r2SCAN+rVV10 run on Ag2Cd2SnSe5 in C2/m, monoclinic finished: G = 29 GPa, elastic modulus = 78 GPa
DFT-r2SCAN run on Nb2Sn in P42/mnm, tetragonal, (100) face finished: surface energy γ = 1.40 J/m2
DFT-r2SCAN run on Na5GaGe2 in P21/m, monoclinic finished: average volume per atom = 26.3 A^3/atom
DFT-r2SCAN run on RbPd4S2 in P42/mnm finished: G = 34 GPa, elastic modulus = 89 GPa